Ni (space group Fm-3m) / r²SCAN+rVV10 / Debye temperature (elastic): 519.1 K [experiment: Debye temperature = 390 K (bulk value)]
orthorhombic FeCoNi14 (space group Amm2, #38) / r²SCAN+rVV10 / net magnetization: 0.95 Bohr magnetons per atom
monoclinic C5FeO5 (space group C2/c, #15), ε_biax = +2% in the (001) plane / vdW-DF-cx / calculated electronic band gap: 3.66 eV
TiS2 (space group P42/mnm) / TASK (remark: doubtful: the gap is so narrow that the bands may be crossed or inverted) / calculated Eg^dir: 0.155 eV
tetragonal ScCrO4 (space group I41/amd, #141), starting space group Fddd / DFT (LDA) (remark: doubtful: it includes the strain energy of another functional's geometry) / E_form: -2.98 eV per atom
PtRhCo8 (space group P4/m), +1% biaxial strain in the (001) plane / SevenNet-l3i5 (machine-learned potential) / V/N: 11.7 Å³ per atom
tetragonal NdIrP (space group I41md, #109) / MS-B86bl (remark: doubtful: it includes the strain energy of another functional's geometry) / E_form: -1.17 eV per atom
Rb2SnCl4 (space group C2/m) / RS-DDH / calculated Eg^dir: 4.854 eV